crystal	symmetry	method	remark	energy relative to the composition-weighted average of KLi4NBr2 and KAg4NBr2 in their R-3m forms [meV/atom]
KLiAg3NBr2	R3m	r2SCAN+SOC	doubtful: it includes the strain energy of another functional's geometry	18.4